Computed values

At the rev-vdW-DF2 level, the reaction H2* → 2 H* on Al-terminated θ-CuAl2(001) (remark: this method missed its lab check) shows an activation energy from the adsorbed reactant of 0.63 eV and a transition-state energy referenced to the vapour-phase reactant of 0.58 eV.

At the r2SCAN+rVV10//rev-vdW-DF2 level, Al(CH2CHCH2)I* → AlI* + CH2CHCH2* on Al/Rh-terminated RhAl(110) (remark: the same calculation in rev-vdW-DF2 missed its lab check) shows an activation energy from the adsorbed reactant of 0.34 eV.

At the RPBE//rev-vdW-DF2 level, the reaction Ru(C6H6)(chd)* → Ru(cyclo[CH2CHCHCHCHCH])(C6H6)* + H* on Ru(0001) precovered with 5.0 O per nm² (1.59 nm² cell, chd: 1,3-cyclohexadiene) (remark: the reactant is unbound in this method, so this means little) shows an activation energy from the adsorbed reactant of 1.13 eV.

At the optB88-vdW//rev-vdW-DF2 level, the elementary step *MoF → *Mo + *F on Mo(110) (remark: the same calculation in rev-vdW-DF2 missed its lab check) shows an activation energy from the adsorbed reactant of 0.55 eV.

At the optB88-vdW//rev-vdW-DF2 level, the reaction Mo((CH3)3CN)2(N(CH3)2)2* → Mo((CH3)3CN)(N(CH3)2)2* + (CH3)3CN* on Mo/N-terminated β-Mo2N(001) (remark: the same calculation in rev-vdW-DF2 missed its lab check; the program warned about an electronic state) shows an activation energy from the adsorbed reactant of 1.19 eV and a transition-state energy referenced to the vapour-phase reactant of -4.39 eV.

According to optB88-vdW//rev-vdW-DF2, the decomposition of SiH2* into SiH* and H* over the Mo/Si-terminated (110) facet of MoSi2 in its tetragonal phase (remark: the same calculation in rev-vdW-DF2 missed its lab check; only an estimate, as no saddle converged) has an activation energy from the adsorbed reactant of 0.11 eV.

At the rev-vdW-DF2 level, the reaction (MeCp)* → cyclo[C(CH2)CHCHCHCH]* + H* on Ir(111) (remark: this method missed its lab check) shows an activation energy from the adsorbed reactant of 0.51 eV.

According to optB88-vdW//rev-vdW-DF2, the reaction HiPr-amd* → iPr-amd* + H* on Al/Ni-terminated NiAl(110) (HiPr-amd: N,N'-diisopropylacetamidine, iPr-amd: N,N'-diisopropylacetamidinate) (remark: the same calculation in rev-vdW-DF2 missed its lab check) has an activation energy from the adsorbed reactant of 0.67 eV and a transition-state energy referenced to the vapour-phase reactant of -0.89 eV.